amorphous Ga-Zn-O with Ga:Zn = 1:1, Zn atom (neighbours O at 1.85, 1.92 and 1.95 Å; nearest metal Ga at 2.64 Å; 2.34 Å from the defect) at an O vacancy (charge +2; the missing O was bonded to 1 Ga and 3 Zn; nearest metals Ga at 2.1 Å, Zn at 2.2 Å, Zn at 2.3 Å, Zn at 2.4 Å and Zn at 3.7 Å) by r²SCAN ΔSCF (remark: not checked against measurements; a learned potential made the glass; without the cell's charged background, about 0.2 eV higher per unit of positive charge) → E_B(Zn 2p) − ⟨E_B(Zn 2p, defect-free film)⟩ 1.33 eV
atomic Ni adsorbed on Si-terminated NiSi2(111) precovered with 5.2 CH3 per nm², 1.15 nm² cell by rev-vdW-DF2 (remark: this method missed its lab check on clean surfaces) → formation energy relative to the Ni bulk phase -0.42 eV, ΔΔE_ads vs. clean surface (positive = weaker binding) -0.14 eV
wurtzite AlN co-doped with Ca (16.7% of cation sites) and Hf (16.7% of cation sites), (0001) epitaxial film, biaxial strain of +3%, alloy modelled by one Al32Ca8Hf8N48 SQS, spatially uniform P reversal passing through hexagonal BN-like layers by r²SCAN+rVV10 → cell volume per cation at the saddle point 22.49 Å³, c/a ratio at the saddle point 1.325, calculated band gap E_g (at the transition state) 1.17 eV
polar orthorhombic (Pca21) Hf0.5Zr0.5O2 with Ca on 6.25% of the cation sites and compensating vacancies on 3.12% of the O sites, (111) film with ε_xx = ε_yy = 0% in the film plane, one Hf15Zr15Ca2O62 SQS supercell, homogeneous reversal, former spacer layers carrying the polarization afterwards and former polar layers acting as spacers by r²SCAN (remark: not checked against measurements) → activation barrier for ferroelectric switching 54.8 meV per formula unit, ΔE(reversed − initial), same dopant site occupancy 42.5 meV per formula unit, P_sp (half the switching charge along c) 43.0 μC cm⁻²
6-atom Sn cluster on bare C54-TiSi2(001), lowest-energy structure found, unreacted with the surface by RPBE (remark: the same calculation in r2SCAN+rVV10 missed its lab check; the thin slab distorts; the surface is metastable, as it has a lower form) → island binding energy per atom with respect to well-separated adatoms (> 0 if bound) -0.08 eV, binding energy per atom relative to free atoms (positive = bound) 3.25 eV, splitting energy into 4-atom + 2-atom adsorbed clusters 0.03 eV
orthorhombic Pca2₁ ZrO2, in-plane lattice fixed to the polar phase's (011) plane at +2% biaxial strain, most stable orientation of this phase by PBEsol (remark: not checked against measurements) → shortest pseudocubic lattice parameter 5.054 Å, median of the three pseudocubic lattice parameters 5.087 Å, longest pseudocubic axis 5.362 Å
3C-SiC (F-43m), vanadium (V, which isn't a vacancy) on Si's site, net spin 1 μB at charge 0 and 2 μB at charge -1 by DD-r²SCAN + one-dimensional multiphonon theory with HSE06 coupling (remark: other routes probably dominate; depends on where the coupling is taken; such values missed their lab check badly, and real capture can be far faster) → direct multiphonon-emission cross section for conduction-band electron capture at 300 K, q = 0 9.7e-21 cm²
H-terminated Si(100)-(2×1) (one H per dimer atom), band of the C-C stretch of CH bonded to two C and Hf (mixed with the bend of CH bonded to two C and Hf; C-C stretch of CH3 bonded to C; the 3rd highest in wavenumber of 3 such; one mode per cell) at the reacting site after the step Si-H* + Hf(MeCp)2Me(OMe) → Si-Hf(MeCp)2(OMe)* + CH4, 1.2 nm² surface cell by rev-vdW-DF2 (remark: the product may have lower forms) → harmonic wavenumber 1237 cm⁻¹
reaction Ir(cod)(Cp)* → Ir(cyclo[CCH2CH2CHCHCH2CH2CH])(Cp)* + H* on Ir(111) precovered with 1.2 (Cp) per nm², 1.61 nm² cell, cod: 1,5-cyclooctadiene by r²SCAN+rVV10//rev-vdW-DF2 (remark: the same calculation in rev-vdW-DF2 missed its lab check on clean surfaces' barriers; it binds differently on the clean surface) → E_TS(covered) − E_TS(clean), both relative to the gas phase 0.65 eV
clean Ge(001)-2×1, reaction H2S(g) → SH* + H* (dissociative adsorption) at neighbouring atoms of two dimers in one row (bare Ge and bare Ge), 2.56 nm² cell by r²SCAN+rVV10 (remark: this method missed its lab check on barriers) → E_a (relative to the adsorbed state) 0.21 eV, apparent activation energy (TS relative to the separated reactants) -0.58 eV, activation energy of the reverse reaction 0.94 eV
wurtzite gallium mononitride, tungsten-for-gallium substitution (W_Ga), within the relaxation time approximation at 300 K, 1 × 10^20 defects per cm^3, each with charge +1 and 2 unpaired electrons, no scattering by free carriers by HSE06 (partly with r²SCAN force constants) + T-matrix and Boltzmann transport (remark: the same calculation in r2SCAN missed its lab check on dopants that give free carriers; the defect's scattering is probably a little low; leaves out scattering by the defect's spin or reorientation; from a small supercell, whose images affect the defect strongly) → 50% accumulation frequency of the lattice thermal conductivity 2.1 THz, phonon mean free path ℓ at which the normalised accumulated κ is 50% 200 nm
gaseous Sb(NMe2)3, name: tris(dimethylamido)antimony by binary-encounter-Bethe (BEB) theory on G0W0 levels//ωB97X-D3(BJ) (remark: not checked against measurements) → total electron ionization cross section at 8 eV 0.0512 Å², total electron ionization cross section at 10 eV 1.06 Å², total electron ionization cross section at 12 eV 2.52 Å², total electron ionization cross section at 15 eV 5.60 Å², total electron ionization cross section at 20 eV 12.5 Å², total electron ionization cross section at 30 eV 22.3 Å²
a-SiO2 with 4.1 surface OH sites per nm², band of the symmetric Si-Cl stretch of Cl bonded to Si (one mode per cell) at the reacting site before the step O-SiHCl2* + H2O → O-SiHCl(OH)* + HCl (earlier: SiHCl3 binds at O-H and loses Cl as HCl), 1.5 nm² surface cell by r²SCAN+rVV10 (remark: such values missed their lab check in r2SCAN+rVV10; one small patch, and a learned potential made the glass; less sure, as it couples to atoms that were held) → harmonic wavenumber 503 cm⁻¹, harmonic band position after H → D exchange 495 cm⁻¹
gas-phase dissociative electron attachment e⁻ + Co(NH2)(iPr-amd) → Co(NH2) + iPr-amd⁻, iPr-amd: N,N'-diisopropylacetamidinato by PBE0-D3(BJ)//ωB97X-D3(BJ) (remark: not checked against measurements) → thermochemical threshold at 0 K 2.16 eV
hafnium diboride (No. 191), vacancy-mediated zirconium diffusion, at a Hf lattice site with a paired Hf vacancy, rich limits bounded by the pure elements or by spontaneously forming vacancies, no competing compounds included by RPBE on r²SCAN geometries (remark: the same calculation in r2SCAN missed its lab check; may not be converged with the cell's size; diffusion in real samples may be far faster) → E_a for diffusion, equilibrium c_v, Hf-rich 10.69 eV, E_a for diffusion, equilibrium c_v, B-rich 7.75 eV
rock salt Zn0.67Mg0.33O with uncompensated vacancies on 4.17% of the O sites, σ = 0, single SQS configuration, Zn32Mg16O46 by PBEsol (remark: the same calculation in r2SCAN+rVV10 missed its lab check) → energy relative to the wurtzite-type (B4) structure 92.2 meV per formula unit
metallic silver (No. 225), Be replacing Ag at the coherent twin interface with (111) twin plane, relative to the bulk site by PBEsol on rescaled r²SCAN geometries (VASP) (remark: not checked against measurements) → site energy at 0.0 Å from the fault center (hexagonal stacking) -0.018 eV, E_seg (cubic stacking, 2.4 Å from the fault midplane) 0.002 eV
Pt(111)/Pca2_1-Hf0.5Zr0.5O2(111)/Pt(111) junction in short circuit, 6 cation planes thick, ordered alloy, fcc Pt strained to fit the film, abrupt single-domain model, polarization counted from cubic fluorite, with 1/2 O removed and 1/2 N added for each outermost cation at its top interface, at the top electrode by RPBE on r²SCAN+rVV10 geometries (remark: the same calculation in r2SCAN+rVV10 missed its lab check; an electrode reconstructed; includes any change in the interface's bonding) → n-type Schottky barrier for P away from the electrode relative to P toward it -0.13 eV
bare (10-10)-oriented AlN surface, ordered monolayer of the amine C12H27N (R-NH2 → RNH2*, R = dodecyl) by r²SCAN+rVV10 on rev-vdW-DF2 geometries (remark: this kind of calculation missed its lab check; at one density or more, protons moved, so the layer isn't quite the equation's product) → surface density that minimises the energy per adsorbed molecule (2.59, 3.24 and 4.32 compared) 2.59 molecules/nm²
α-In2Se3-prototype monolayer AlInS2Se (top to bottom S-In-Se-Al-S), a polar AbBaC stacking with its lattice relaxed independently, compared with the polar form whose tetrahedral metal is at the bottom by r²SCAN (remark: not checked against measurements) → relative energy (polar phase set to zero) -12.56 meV per 5-atom cell
acac transfer from adsorbed Al(acac)(CH3)2 to the Al/Ru-terminated RuAl(110) surface to leave adsorbed Al(CH3)2, acac: acetylacetonate by RPBE//rev-vdW-DF2 → reaction barrier measured from the adsorbed reactant 1.14 eV, energy of the activated complex relative to the reactant in the gas phase 1.19 eV
MoOCl4* → MoCl4* + O* on Mo(321) precovered with 5.4 Si/nm², supercell area of 1.11 nm² by rev-vdW-DF2 (remark: the barrier may be too high, as the path starts above the reactants' lowest state; further bonds break past the saddle) → stretched Mo-O bond length in the TS geometry (bond breaking) 3.13 Å, magnitude of the imaginary frequency at the transition state in the rigid-slab approximation 27 cm⁻¹, Q_ads^TS (Bader, net) -2.37 e, change in forward activation energy on including zero-point energy -0.03 eV
N-decorated As vacancy near the Al2O3 interface on the Ga-terminated GaAs(001) surface, GaAs side, 1.7 Å from interface 1, i.e. the upper (001) face of GaAs with cation termination meeting Al2O3 by r²SCAN (remark: one site in one model; the defect moves or rebonds away from this site; includes a wider rearrangement of the stack; not checked against measurements) → energy released on binding a free N atom, with the defect in charge state 0 both before and after 5.84 eV
In-Ga-Zn oxide (amorphous, 10:1:1 metal atomic ratio), Zn atom (bonded to 4 O; 2.82 Å from the defect) at an O vacancy holding one H (charge -1; as H on metal; the missing O was bonded to 4 In; nearest metals In at 2.0 Å, In at 2.0 Å, In at 2.5 Å, In at 2.5 Å and Zn at 3.4 Å) by r²SCAN (remark: not checked against measurements; a learned potential made the glass; it may ionize in a larger cell; metals trap two of the electrons, and in HSE06 such forms are almost never as stable as charge +1; without the cell's charged background, about 0.2 eV higher per unit of positive charge; with the core hole its sign may differ) → initial-state Zn 1s binding energy relative to the average for zinc in the defect-free film -0.43 eV, defect-induced initial-state shift in the Zn 1s binding energy of the same atom -0.16 eV